Q: What does r²SCAN+rVV10 give for the etch step (*O)HfF3 + H2O(g) → *OH + HfF3(OH)(g) (H2O breaking the last Hf-O back bond; once the site has reacted with 2 HF; Hf in place of the reacting Si atom; the site also has a dative bond to *OH) on α-cristobalite SiO2 cut along the (101) plane and hydroxylated to 4.9 Q³ Si–OH groups per nm² (1.63 nm² surface cell) (remark: the reference surface relaxed to a lower form)?
A: The ZPE correction to the reactant adsorption energy is 0.12 eV and the zero-point energy correction to the reaction energy from separated reactants to separated products is -0.01 eV.

Task: estimate the r²SCAN+rVV10 result for the etch step (*Si)3SiCl + HF(g) → (*Si)2SiClF + *SiH (HF breaking the Si-Si back bond) on Si(111):H (1 H per top Si) (1.15 nm² surface cell).
Answer: ZPE correction to the reactant adsorption energy 0.05 eV